Within r2SCAN meta-GGA, the (10-10) facet of hexagonal WB<sub>3</sub> (space group P6<sub>3</sub>/mmc, No. 194) is found to have a work function Φ of 5.81 eV.
The (110) facet of tetragonal Pt<sub>3</sub>OsSi<sub>2</sub> (space group P-4m2, No. 115) was studied in r2SCAN meta-GGA, where its work function Φ equals 5.05 eV.
The (111) face of Pr₂PdSn₆ (space group Cmmm, No. 65) was studied in r2SCAN meta-GGA, where its work function Φ equals 3.77 eV.
The (001) surface of BaMgPd (space group P4/nmm) was studied in DFT (PBEsol), where its work function Φ equals 2.16 eV.
Within r2SCAN meta-GGA, the (0001) surface of Lu6Zr13N20 (space group R-3m) is found to have a work function Φ of 5.73 eV.
Within r2SCAN meta-GGA, the (01-11) facet of trigonal Al<sub>2</sub>ThGe<sub>2</sub> (space group P-3m1, No. 164) is found to have a work function Φ of 3.77 eV.
The (001) facet of monoclinic Zr<sub>2</sub>CuN<sub>2</sub>Se<sub>2</sub> (space group P2/m, No. 10) was studied in DFT (PBEsol), where its work function Φ equals 5.68 eV.
The (0001) facet of rhombohedral Pt<sub>2</sub>Ti<sub>12</sub>C<sub>6</sub>N<sub>5</sub> (space group R-3m, No. 166) was studied in r2SCAN meta-GGA, where its work function Φ equals 4.30 eV.
The (11-20) surface of Ti4Fe3Co (space group R-3m) was studied in r2SCAN meta-GGA, where its work function Φ equals 4.54 eV.
The (100) facet of orthorhombic Ni<sub>2</sub>BaP<sub>4</sub> (space group Cccm, No. 66) (non-spin-polarized) was studied in DFT (PBEsol), where its work function Φ equals 3.96 eV.
The (001) facet of tetragonal NbSiBi (space group P4/nmm, No. 129) was studied in r2SCAN meta-GGA, where its work function Φ equals 4.60 eV.
Within r2SCAN meta-GGA, the (31-1) facet of monoclinic FeSi (space group C2/m, No. 12) is found to have a work function Φ of 4.47 eV.
The (103) facet of tetragonal Au<sub>2</sub>CaGe<sub>2</sub> (space group I4/mmm, No. 139) was studied in r2SCAN meta-GGA, where its work function Φ equals 4.22 eV.
The (10-11) facet of trigonal SrGe<sub>2</sub> (space group P-3m1, No. 164) was studied in r2SCAN meta-GGA, where its work function Φ equals 3.39 eV.
The (01-15) facet of rhombohedral Ni<sub>7</sub>Sc<sub>3</sub>B<sub>2</sub> (space group R-3m, No. 166) (non-spin-polarized) was studied in r2SCAN meta-GGA, where its work function Φ equals 3.76 eV.
Within r2SCAN meta-GGA, the (021) facet of orthorhombic Ga<sub>3</sub>Hg<sub>2</sub>La (space group Cmcm, No. 63) is found to have a work function Φ of 3.53 eV.
Within r2SCAN meta-GGA, the (113) facet of tetragonal Cu<sub>11</sub>As (space group P4/mmm, No. 123) is found to have a work function Φ of 4.80 eV.
The (0001) surface of Zr3Pt2N2 (space group R-3m) was studied in r2SCAN meta-GGA, where its work function Φ equals 3.95 eV.
Within r2SCAN meta-GGA, the (110) facet of B33 NiTi (space group Cmcm, No. 63) (non-spin-polarized) is found to have a work function Φ of 3.09 eV.
The (113) facet of tetragonal Pt<sub>5</sub>Sr<sub>2</sub>B<sub>2</sub> (space group P4/mmm, No. 123) was studied in DFT-LDA, where its work function Φ equals 4.24 eV.
The (170) facet of orthorhombic Al<sub>2</sub>NiSc (space group Cmcm, No. 63) (non-spin-polarized) was studied in r2SCAN meta-GGA, where its work function Φ equals 3.58 eV.
Within r2SCAN meta-GGA, the (110) facet of tetragonal Rh<sub>3</sub>CsO<sub>6</sub> (space group P-4, No. 81) is found to have a work function Φ of 3.09 eV.
Within DFT-LDA, the (001) surface of Sr3CuZn2Si3 (space group Cmcm) is found to have a work function Φ of 1.89 eV.
The (001) surface of ZrTiGe (space group P4/nmm) was studied in r2SCAN meta-GGA, where its work function Φ equals 3.22 eV.